First-principles data

formula & space group & system & method & remark & electron affinity [eV] \\
\hline
CaAg2GeS4 & I222 & (100) surface, 16.9 Å film & r²SCAN & - & 4.5 \\
Sc3AlN4 & Pmmn & (010) surface, 11.1 Å film & HSE06 & - & 2.8 \\
(001) Ba$_{2}$CoN$_{2}$ surface & I4/mmm & slab thickness = 12.7 Å & HSE06 & doubtful & 0.9 \\
KIrS2 & P-3m1 & (11-20) surface, 3.7 Å film & optB88-vdW & - & 2.9 \\
(100) calcium triphosphide surface & C2/m & slab thickness = 7.9 Å & HSE12s & - & 3.9 \\
(010) ordered Sc$_{0.5}$In$_{0.5}$N surface & Pmma & slab thickness = 8.1 Å & r²SCAN & - & 3.6 \\
ZrPt$_{2}$Se$_{5}$Te & Cm & ultrathin sheet, number of layers: 1 & rVV10 & doubtful & 4.7 \\
(110) PbCO$_{2}$Cl surface & C2/m & slab thickness = 12.4 Å & PBEsol & - & 3.5 \\
(010) Ba$_{2}$ThCu$_{2}$Se$_{5}$ surface & C2/m & slab thickness = 8.4 Å & MS-B86bl & - & 2.7 \\
GeP & R-3m & sheet, 2 layers & r2SCAN+D3(BJ) & - & 4.6 \\
(10$\bar{1}$0) Rb$_{2}$AuCl surface & R$\bar{3}$m & slab thickness = 5.4 Å & r2SCAN+D3(BJ) & - & 1.6 \\
(100) Na$_{2}$CdTiO$_{4}$ surface & I$\bar{4}$ & slab thickness = 10.2 Å & r2SCAN+D3(BJ)-ATM & - & 3.3 \\
(101) copper aluminum diselenide surface & P4$_{2}$/m & slab thickness = 12.5 Å & r²SCAN & - & 3.5 \\
BiSF & - & oxygen on the sulfur site (O$_{S}$) in a sheet, O doping level: 25% & HSE06 & doubtful & 5.0 \\
(110) LiBa$_{2}$RuO$_{6}$ surface & Fm$\bar{3}$m & slab thickness = 5.6 Å & HISS & doubtful: this k-mesh is coarse for a metal & 4.9 \\
(001) scheelite-type RbO$_{4}$I surface & - & slab thickness = 6.5 Å & PBEsol & - & 5.0 \\
(10$\bar{1}$0) CdZn$_{2}$Se$_{3}$ surface & P31m & slab thickness = 12.2 Å & r2SCAN+D3(BJ)-ATM & - & 3.9 \\
AgAs2 & P21/c & (001) surface, 15.4 Å film & sX-LDA & - & 5.0 \\
RbK2H2F & I4/mmm & (110) surface, 11.2 Å film & HSE06 & - & 0.6 \\
(110) Ba$_{2}$Ir$_{3}$O$_{8}$ surface & C2/m & slab thickness = 11.1 Å & r2SCAN+D3(BJ)-ATM & - & 3.4 \\
(100) BiSO surface & I4/mmm & slab thickness = 7.8 Å & LDA & - & 4.0 \\
(010) ordered Mg$_{0.5}$Cd$_{0.5}$S surface & Pmc2$_{1}$ & slab thickness = 14.1 Å & LDA & - & 4.5 \\
Sn2GeS2Se4 & - & sheet & HSE06 & - & 5.2 \\
(010) InSb$_{2}$Se surface & P$\bar{1}$ & slab thickness = 7.0 Å & PBEsol & - & 3.9 \\
(010) scandium(III) sulfide surface & Fddd & slab thickness = 10.3 Å & HSE06 & - & 4.0 \\
NaSrBi & - & (10-10) film, about 7 Å thick (on the ordered crystal's own axes), with Ba for the outermost Sr & HISS+SOC & - & 2.3 \\
(110) Na$_{2}$Tl$_{3}$Br$_{5}$ surface & C2/m & slab thickness = 8.4 Å & GAM & - & 2.5 \\
RbMgSb & P4/nmm & (100) surface, 17.0 Å film & r²SCAN & - & 2.2 \\
(100) germanium disulfide surface & Fdd2 & slab thickness = 9.2 Å & BEEF-vdW & - & 4.2 \\
(11$\bar{2}$0) potassium azide surface & R$\bar{3}$m & slab thickness = 4.1 Å & r2SCAN+rVV10 & - & 0.7 \\
(11$\bar{2}$0) CsInBiH surface & P3m1 & slab thickness = 9.5 Å & r²SCAN & - & 2.5 \\
MgZn4Se4Te & Imm2 & (010) surface, 8.2 Å film & SG4 & - & 3.7 \\